With PET-OMat-S+D3(BJ) (machine-learned potential), we obtain for a 2D form of 3R-MoSSe (R3m) (2 layers) a cleavage energy Ecl of 0.57 J m-2.

With MACE-MPA-0+D3(BJ) (machine-learned potential), we obtain for a 2D form of monoclinic ZrSn₃S₈ (zirconium tin sulfide) (P2/m) (2 layers) a cleavage energy Ecl of 0.38 J m-2.

With r2SCAN+D3(BJ), we obtain for a 2D form of trigonal PbZrBr₆ (lead zirconium bromide) (P312) (3 layers) a cleavage energy Ecl of 0.16 J m-2.

Calculations on a sheet of Mo2S3Se (Pm) (4 layers) with rVV10 yield a cleavage energy Ecl of 0.50 J m-2.

With PBE+D3(BJ), we obtain for a sheet of 2H-TaS2 (P63/mmc) (3 layers) a cleavage energy Ecl of 0.55 J m-2.

Calculations on a 2D form of rhombohedral MoS₂ (3 layers) with r2SCAN+D3(BJ) yield a cleavage energy Ecl of 0.46 J m-2.

With MACE-MPA-0 (machine-learned potential), we obtain for a 2D form of orthorhombic ordered W₀.₅Mo₀.₅Te₂ (Pmn2₁) (2 layers) (remark: doubtful: it includes the strain energy of another functional's geometry) a cleavage energy Ecl of -0.11 J m-2.

With PBE+D3(BJ), we obtain for a sheet of BiVP2Br2 (Pm) (2 layers) a cleavage energy Ecl of 0.42 J m-2.